CoAuCu4Sn6 (space group P-3m1), 10 GPa
functional: DFT (LDA)
density of states within about 0.4 eV of the Fermi level: 0.396 states/eV per atom

Sn5S3Se2 (space group Immm)
functional: DFT-PBEsol
remark: without LO-TO splitting
top optical phonon: 206 cm⁻¹

Ni2Se (space group Cmcm), +2% uniaxial strain parallel to [001]
functional: DFT (r2SCAN)
density of states within about 0.2 eV of the Fermi level: 1.042 states/eV per atom

CaIr2Pb7 (space group I4/mmm), lattice fixed to that of CaIr2In7
functional: optB88-vdW
density of states within about 0.2 eV of the Fermi level: 0.439 states/eV per atom

HgInPSe (space group R3m)
functional: DFT (r2SCAN)
volume: 27.4 Å³ per atom

Zr2PdCu (space group P4/mmm), +1% uniaxial strain parallel to [110]
functional: BEEF-vdW
volume: 18.4 Å³ per atom

C10H34N4Rb2O22P4 (space group P-1)
functional: DFT-PBEsol
calculated band gap: 4.37 eV

Y2Al3Si2 (space group C2/m), -2.4% (100) biaxial strain
functional: DFT (LDA)
calculated band gap: 0.00 eV

SbN3 (space group R3)
functional: DFT (LDA)
energy of formation: 0.65 eV per atom

Ba2GeTe3 (space group P-3m1)
functional: DFT (LDA)
volume: 35.2 Å³ per atom

andalusite (Al2SiO5), 4 GPa
functional: WC
calculated band gap: 5.09 eV
measured: Al2SiO5 (andalusite, Pnnm) at ambient pressure: band gap = 9.2 eV (300 K, normal-incidence specular reflectance)

Ru5Al6 (space group Immm)
functional: BEEF-vdW
density of states within about 0.4 eV of the Fermi level: 0.761 states/eV per atom

Ta5Al3 (space group I4/mcm)
functional: DFT-PBEsol
remark: doubtful: the average over energy may be far from the value at the Fermi level itself, and can even change the other way
density of states within about 0.4 eV of the Fermi level: 0.673 states/eV per atom

CsAg2OCl (space group P4/mmm)
functional: hybrid DFT (HSE06)
calculated band gap: 1.62 eV

GaAl3N2P2 (space group P3m1), +0.75% (11-20) biaxial strain
functional: MACE-MPA-0 (machine-learned potential)
volume: 15.7 Å³ per atom

Cs3SF (space group Pm-3m)
functional: DFT (r2SCAN)
volume: 36.1 Å³ per atom

TaAl8 (space group I4/mmm)
functional: DFT (LDA)
density of states within about 0.2 eV of the Fermi level: 0.565 states/eV per atom

ZnMgSe2 (space group P1)
functional: DFT-PBEsol
mean electron mass: 0.14 electron masses

SnMoSeTe3 (space group P-6m2)
functional: rev-vdW-DF2
volume: 26.7 Å³ per atom

HgGaCl4 (space group P-1), +1.2% uniaxial strain parallel to [100]
functional: DD-PBE0
calculated band gap: 5.08 eV

NbCr5 (space group Cmmm)
functional: DFT (r2SCAN)
volume: 12.4 Å³ per atom

Co3CuNi4 (space group P4/mmm)
functional: DFT-PBEsol
energy of formation: 0.01 eV per atom

MnPtPd2 (space group P4/mmm)
functional: optB88-vdW
density of states within about 0.2 eV of the Fermi level: 1.005 states/eV per atom
mean Fermi velocity: 3.336 10⁵ m/s
spin polarisation near the Fermi level: 6.52 %
largest spin moment on one atom: 3.686 μB

Ti3Ni3Ge2Si (space group Imm2)
functional: hybrid DFT (HSE06)
calculated band gap: 0.90 eV

In3Ga2BAs6 (space group P3m1)
functional: GFN1-xTB (tight binding)
lowest optical phonon at the zone centre (negative if imaginary): -34.16 cm⁻¹

NpTeO5, sheet
functional: PBEsol+U+D3(BJ)
ionization potential: 7.16 eV

413 MAX phase Ti4AlN3, -2.4% (0001) biaxial strain
functional: MACE-MPA-0 (machine-learned potential)
energy relative to the unstrained cell: 17.02 meV/atom
mean in-plane stress, positive in tension: -10.55 GPa

Zr6NiSn2 (space group P-62m)
functional: DFT-PBEsol
energy of formation: -0.49 eV per atom

ZrMo2SiC4 (space group P3m1), +1% biaxial strain in the (11-20) plane
functional: hybrid DFT (HSE06)
calculated band gap: 0.00 eV

In3AlN3Sb (space group Pm)
functional: DFT-PBEsol
energy of formation: -0.10 eV per atom

cadmium iodide, freestanding sheet
functional: DFT (LDA)
hole mass (harmonic mean over directions): 0.606 m_e

delta-AuSn (space group P6_3/mmc), +2% (0001) biaxial strain
functional: PBEsol+D3(BJ)
density of states within about 0.2 eV of the Fermi level: 0.326 states/eV per atom
mean Fermi velocity: 11.58 10⁵ m/s
energy relative to the unstrained cell: 8.903 meV/atom
mean in-plane stress, positive in tension: 3.399 GPa